{"compound": "Rb2Mg(SeO3)2", "space_group": "R-3m", "method": "r2SCAN", "quadrupole coupling size (O) [MHz]": 8.43, "highest NQR line (O) [MHz]": 2.53}